GGA-PBEsol gives the (101) surface of MgLa2Cu2 (P4/mbm) (7.0 Å film) an electronic density of states near the Fermi level (within about 0.2 eV) of 1.077 states/eV per atom.
r2SCAN+SOC gives the (11-20) surface of Ba3SnN (P63/mmc) (7.6 Å film) an electronic density of states near the Fermi level (within about 0.2 eV) of 0.924 states/eV per atom.
LDA gives the Pb₄SSe₃(010) surface (C2/m) (6.4 Å film) an E_vac − E_F of 4.46 eV.
optPBE-vdW predicts that N₂SiSnTi₄ (P6̄m2) has an electronic density of states near the Fermi level (within about 0.4 eV) of 0.591 states/eV per atom.
vdW-DF3-opt2 predicts that the (11-20) surface of ScTlGeCl6 (P312) (13.4 Å film) has an electron affinity χ of 3.75 eV.
HSE gives neutral Ru(V) (next to 2 Ru and 6 V) in V-Ru compound V₇Ru (Im3̄m) (32-atom cell, Ru-rich) (remark: doubtful: it includes the strain energy of another functional's geometry) an energy of formation of -1.39 eV.
HSE gives a (112̄0) slab of Co-Au-Al compound CoAu₃Al₆ (P3m1) (8.5 Å film) an electronic density of states near the Fermi level (within about 0.2 eV) of 0.234 states/eV per atom.
HSE gives Si substituting for Ge (next to 6 Os and 3 Sc) in ScOsGe (P-62m) (1 in 9) a substitution energy of -1.33 eV.